Calculated properties

According to HISS, Sc on Hf's site next to interstitial Cu in monoclinic HfO2 in P21/c (net spin 1 μB at charge -1 and 0 μB at charge -2) (remark: one charge is never the lowest (negative U); such values missed their lab check) has a vertical photoionisation energy for electron release from charge state -2 of 1.99 eV.
At the optB88-vdW//rev-vdW-DF2 level, the reaction COH* → OH* + C* on Si-terminated HfSi(210) (axes b < c < a) (remark: not checked against measurements; the surface itself rearranges) shows a ΔE$_{r}$ (each adsorbed species calculated separately) of -1.16 eV.
At the r2SCAN+rVV10//rev-vdW-DF2 level, the reaction AlH2(acac)* → AlH(acac)* + H* on Al/Cu-terminated η2-CuAl(001) (axes b < c < a) (acac: acetylacetonate) (remark: this method puts whole depositions too far uphill) shows a ΔE$_{r}$ (each adsorbed species calculated separately) of 0.12 eV.
At the HISS level, an O vacancy near the interface of orthorhombic HfO$_{2}$(100) on amorphous Al$_{2}$O$_{3}$ (4.2 Å into the amorphous Al2O3 from interface 1, at a site bonded to 3 Al, Fermi level at the VBM of orthorhombic HfO2, against O2 molecules) (remark: one site in one model; not converged with the cell's size; a lower structure may be missing; not checked against measurements) shows a formation energy of the +2 charge state of -1.77 eV.
At the HSE06 on r2SCAN geometries level, an In atom (bonded to 6 O; to 5 O without the defect; 2.96 Å from the defect) at an O vacancy holding two H (charge +2; as one H on metal and a hydroxyl; the missing O was bonded to 2 In and 2 Zn; nearest metals Zn at 2.2 Å, In at 2.2 Å, Zn at 2.3 Å, In at 2.6 Å and In at 2.9 Å) in amorphous In-Zn-O with In:Zn = 2:1 (remark: such values missed their lab check, which had only other elements; a learned potential made the glass; includes a lasting rearrangement of the glass) shows a ¹¹⁵In quadrupole coupling C_Q (eQV_zz/h) of 400 MHz.
At the HSE06-D3(BJ)//r2SCAN+rVV10 level, the etch step (*Si)(*SiH)SiH2 → the surface without it + SiH2(g) (SiH2 leaving; once the site has reacted with 1 H2) on Si(110), with one H on each top Si atom (1.25 nm² cell) (remark: r2SCAN+rVV10 missed its lab check on barriers; no saddle was found) shows a ΔE‡ of 3.55 eV.
According to HSE06 on r2SCAN geometries, a Zn atom (bonded to 5 O; 3.19 Å from the defect) at an O vacancy with one H 2.9 Å away (charge -1; as H on metal; the missing O was bonded to 3 Ga; the metals nearest to the vacant site are Ga at 1.6 Å, Ga at 1.6 Å, Ga at 2.1 Å, Ga at 3.4 Å and Ga at 3.4 Å) in amorphous Ga-Zn-O with Ga:Zn = 5:1 (remark: such values missed their lab check; a learned potential made the glass; metals trap two of the electrons) has a ⁶⁷Zn NMR quadrupolar coupling parameter C_Q of 17.5 MHz.
At the r2SCAN meta-GGA level, polar Pca2₁ HfO$_{2}$ with cation-site fractions of 3.12% Ca and 3.12% W (stress-free, one quasi-random Hf30CaWO64 cell, uniform polarization reversal with the polar and spacer layers swapping roles) (remark: not checked against measurements) shows an energy difference between the reversed and initial states at fixed dopant positions of 0.5 meV per formula unit and a P$_{s}$ along c (ΔP/2) of 51.1 μC/cm².
According to r2SCAN+rVV10, O-deficient Mg-doped monoclinic ZrO$_{2}$ (P21/c), 3.12% of cations replaced by Mg, 1.56% of O sites vacant to balance the dopant and 1.56% more vacant and uncompensated (stress-free, one quasi-random Zr31MgO62 cell) has a mean BEC of Mg of 2.35 e, a mean BEC of Zr of 5.20 e and a mean BEC of O of -2.64 e.
According to HSE06 hybrid DFT, Zr$_{Ba}$ in rhombohedral barium titanate in R3m (remark: not converged with the cell's size) has a full width at half maximum of the emission band at room temperature for hole capture at charge +1 of 0.67 eV.
According to a mean-field microkinetic model on r2SCAN+rVV10//rev-vdW-DF2 (worse than guessing on published processes), thermal ALD of Ru on Ru(0001) from RuH2(PF3)4, then NH3, then H2 (doses: 10 Pa for 2 s then 100 Pa for 10 s then 100 Pa for 10 s, with 5 s purges) (remark: this model missed its lab check; no growth of Ru, with solid Ru2P favoured; that may be false, as this functional puts deposition too far uphill; not yet steady; a gap in growth may be false, as a full layer can jam in the model) has a net Ru deposition per ALD cycle at 300 °C of 0.038 atoms/nm².
At the harmonic transition-state theory on rev-vdW-DF2 level, the reaction of adsorbed cyclo[CCCHCH(O)CHCH] with adsorbed O to adsorbed cyclo[CCCHCCH(O)CH] and OH on Ir(100) (remark: this method missed its lab check on barriers) shows a log10(k$_{f}$/s⁻¹) at 200 °C, per site at unit coverages of -1.0, a log10(k$_{f}$/s⁻¹) at 300 °C, per site at unit coverages of 1.4, a log10(k$_{f}$/s⁻¹) at 400 °C, per site at unit coverages of 3.1 and a log10(k$_{rev}$/s⁻¹) at 300 °C, per site at unit coverages of 8.9.
According to r2SCAN ΔSCF on r2SCAN+rVV10 geometries, an F atom (bonded to Si of the surface; one of 3 alike) of reacted ClF3 (split into Cl (on N) and 3 × F (on Si)) on bare β-Si$_{3}$N$_{4}$ (0001) surface (coverage 0.67 per nm²) (remark: its lab check passed, but had no case like this; the surface is metastable, as it has a lower form; other products may be lower) has a F 1s binding energy (referenced to the vacuum level of the adsorbate-free surface, calibrated to one measured line) of 691.36 eV.
According to LAK with a full core hole on r2SCAN geometries, an O atom (neighbours Ga at 1.87 Å (which has 4 O), Zn at 2.01 Å (4 O), Zn at 2.06 Å (4 O), Zn at 2.12 Å (5 O)) in amorphous Ga-Zn-O with Ga:Zn = 1:2 (defect-free, quenched sample 4, 1 eV broadening, energy scale calibrated to ZnO's measured peak) (remark: not checked against measurements; a learned potential made the glass) has an O K-edge XANES peak height (absolute cross section, peak 1 of 3) of 1.27 Mb, an O K-edge XAS peak cross-section (peak 2 of 3) of 0.55 Mb and a photoabsorption cross-section σ at the 3rd of 3 O K-edge peaks of 0.53 Mb.
At the r2SCAN with HSE06 band edges + a polaron self-interaction correction level, Li$_{Al}$ in ordered Ga$_{0.125}$Al$_{0.875}$N in Cm (an ordered alloy, on the 2a site with 4 N neighbours at a mean 1.90 Å, in the growth that favours it most, with chemical potentials relative to the elements of -0.56 eV for Li and -2.23 eV for Al) (remark: a lower state may be missing; not checked against measurements) shows a formation energy in the -1 charge state with the Fermi level at the valence band maximum of 5.57 eV.
According to HSE06 on r2SCAN geometries, an In atom (bonded to 6 O; 2.63 Å from the defect) at interstitial H (charge -1; as a hydroxyl; nearest metals In at 2.6 Å, In at 2.6 Å, In at 2.8 Å, In at 2.9 Å and In at 3.3 Å) in amorphous In-Ga-O with In:Ga = 2:1 (remark: such values missed their lab check, which had only other elements; a learned potential made the glass; metals trap two of the electrons, and in HSE06 such forms are almost never as stable as charge +1) has a ¹¹⁵In quadrupole coupling C_Q (eQV_zz/h) of 246 MHz.
According to TASK on r2SCAN geometries, ZnO (P63mc) with As on 2.78% of the Zn sites (1.2×10²¹ cm⁻³) (periodic array of neutral dopants, at the undoped r2SCAN lattice, site symmetry m, no spin-orbit coupling) (remark: not checked against measurements; another form is close in energy, and other methods may prefer it) has an E$_{F}$ − E$_{C}$ (rigid-band approximation, undoped host at the same electron concentration) of 1.139 eV and a rigid-band density of states at the Fermi level of the undoped host at the same electron concentration of 2e+21 per eV per cm³.
According to r2SCAN meta-GGA, an O atom (bonded to 2 In and 1 Ga; 2.53 Å from the defect) at interstitial H (charge -1; as a hydroxyl; nearest metals Ga at 2.4 Å, In at 2.4 Å, In at 2.5 Å, In at 2.7 Å and In at 3.5 Å) in amorphous In-Ga oxide (In:Ga = 3:1) (remark: such values missed their lab check; a learned potential made the glass; metals trap two of the electrons, and in HSE06 such forms are almost never as stable as charge +1; includes a lasting rearrangement of the glass; the sign means little, as η is near 1) has a ¹⁷O C_Q of -4.23 MHz and an electric-field-gradient (EFG) asymmetry η of 0.97.
According to ωB97M-V/C-PCM//B3LYP-D4, the aqueous oxidation of the Si-Sn bond of SiH3-SnH3 (a cluster model of SiGeSn) by HO2⁻ (3 further explicit waters, etchant at 1 mol/L, multistep oxidation) (remark: this method missed its lab check; no saddle was found, so a constrained structure stands in for it; in ωB97M-V/SMD it lies below a neighboring minimum, so is no barrier from that side) has a ΔG of TS2 vs. separated reactants (Si–Sn cleavage, 25 °C) of 8.4 kJ mol⁻¹.
According to r2SCAN meta-GGA, VN in Fm-3m (in tension along [110], other stresses relaxed) (remark: in r2SCAN the structure is unstable, or nearly so, even before it's strained) has a true stress at 1% elongation of 4.07 GPa, a true stress at 2.5% elongation of 9.46 GPa, a true stress at 5% elongation of 16.3 GPa, a true stress at 7.5% elongation of 19.0 GPa, a true stress at 10% elongation of 21.8 GPa and a true stress at 12.5% elongation of 26.7 GPa.
According to r2SCAN+rVV10, a vacuum-separated HfO$_{2}$ (111) slab containing 6 cation layers and constructed from the monoclinic structure (space group P21/c) (bare, doped with 2 Gd for Hf and 1 O vacancy per 49 Å² cell, dopants in the middle layers) (remark: not checked against measurements) has a ΔE$_{sol}$ (host + bixbyite Gd$_{2}$O$_{3}$ → doped host + monoclinic HfO$_{2}$) of 0.756 eV per Gd and an unsigned change in vacuum-level step relative to the undoped film of 0.24 eV.
At the r2SCAN meta-GGA level, an O atom (bonded to 1 In, 1 Ga and 1 Zn; 2.55 Å from the defect) at interstitial H (charge +1; as a hydroxyl; nearest metals Ga at 2.3 Å, Zn at 2.4 Å, Zn at 2.4 Å, Ga at 2.7 Å and Ga at 3.0 Å) in amorphous InGaZnO_x (In/Ga/Zn molar ratio 1/4/1) (remark: not checked against measurements; a learned potential made the glass; without the cell's charged background, about 0.2 eV higher per unit of positive charge; with the core hole its sign may differ) shows an initial-state oxygen 1s core-electron binding energy minus its mean value in the film without defects of -0.34 eV and an initial-state O 1s core-level shift (CLS) from the same atom's binding energy in the pristine structure of 0.10 eV.
According to r2SCAN meta-GGA, Mn on Ti's site at the coherent twin boundary through the cations on (111) in TiN in Fm-3m has a magnetic moment of Mn at the site nearest the fault plane of 3.78 Bohr magnetons and a m_Mn away from the fault (bulk-like site) of 3.86 Bohr magnetons.
According to ωB97M-V//ωB97X-D3(BJ), the gas-phase dissociative electron attachment e⁻ + Y(allyl)3 → Y(allyl)2 + allyl⁻ (remark: not checked against measurements) has a thermochemical threshold E$_{th}$(0 K) of 2.75 eV.
At the PBE0-D3(BJ) on r2SCAN+rVV10 geometries level, the reaction Mg-O + H2 → Mg-H + H-O of one molecule with one Mg-O bond in amorphous MgSiO$_{3}$ network (at one 2.21 Å bond picked as typical, with the attacked Mg bonded to 5 O, and the leaving O to 2 Si and 1 Mg at angles of 90° and 120° to the bond) (remark: a learned potential made the glass; the highest of 2 saddles) shows a theoretical E$_{g}$(Γ) at the transition state of 4.65 eV.
According to HSE06 hybrid DFT, the C$_{B}$–N$_{B}$ pair in h-boron nitride (at the measured lattice, charge 0, spin 1/2, about C1 symmetry, nucleus: B with 3 N at 1.45 to 1.47 Å, 2.49 Å from the atom with the most spin) has a C$_{Q}$(¹¹B) of 3.47 MHz, an EFG asymmetry (V$_{xx}$ − V$_{yy}$)/V$_{zz}$ of 0.09, a Voronoi spin population of the atom of 0.032 electrons, a site-projected net spin of s character (PAW sphere) of 0.003 electrons and a PAW-sphere p spin population of the atom of 0.016 electrons.
According to PBEsol on HSE06 geometries, the C$_{O}$–Y$_{Al}$ pair in α-alumina in R$\bar{3}$c (charge 0, spin 1, about C1 symmetry, nucleus: O with 3 Al at 1.83 to 2.02 Å and 1 Y at 2.26 Å, 2.69 Å from the atom with the most spin) has a ¹⁷O hyperfine coupling (A$_{xx}$ + A$_{yy}$ + A$_{zz}$)/3 of -10.9 MHz, a ¹⁷O anisotropic hfi parameter (A∥ − a)/2 of -4.87 MHz, a ¹⁷O C$_{Q}$ of 2.59 MHz and a Voronoi spin population of the atom of 0.060 electrons.
According to r2SCAN+rVV10//rev-vdW-DF2, CH$_{2}$ on Mo(110) precovered with 1.7 ethylbenzene molecules per nm² (1.75 nm² cell, PhEt: ethylbenzene) (remark: the same calculation in rev-vdW-DF2 missed its lab check on clean surfaces; the search may have missed a lower arrangement of the layer) has a formation energy w.r.t. CH$_{4}$(g) + H$_{2}$(g) of 0.18 eV.
According to HSE06 on r2SCAN+rVV10 geometries, cubic zinc-blende AlN with 4.17% of the cations substituted by Mg and 4.17% by Ge (stress-free, one quasi-random Al44Mg2Ge2N48 cell) (remark: this method missed its lab check) has a theoretical VBM–CBM gap (counting any defect levels) of 3.6 eV.
According to HSE06 hybrid DFT, La$_{C}$ in diamond (carbon) (neutral, 1 unpaired electron) (remark: rough, as its electronic state depends on the k-points; the force constants are rough) has a minimum principal value of the onsite force-constant tensor Φ$_{ii}$ of the lanthanum atom of 31.8 eV/Å², a La self-force constant in the principal direction of intermediate stiffness of 31.8 eV/Å² and a largest eigenvalue of the on-site force-constant matrix of La of 61.9 eV/Å².
According to r2SCAN+rVV10, the etch step COF2(g) → COF (on 1 Ni and 1 O) + F (on 2 Ni), with the surface's Ni-O parted (COF2 breaking its C-F bond) on clean NiO(100) (1.38 nm² cell) (remark: no Hubbard U; the saddle covers only a later part of the step; the saddle covers only part of the step; the saddle may be that of another motion) has a F-C separation at the saddle point (bond broken in the reaction) of 3.48 Å and a lower bound on ν‡, the imaginary frequency at the saddle point of 82 cm^-1.
At the PBE0-D3(BJ)//ωB97X-D3(BJ) level, the gas-phase dissociation Co(EtCp)F → Co(EtCp) + F (remark: not checked against measurements) shows a BDE at 0 K of 5.35 eV.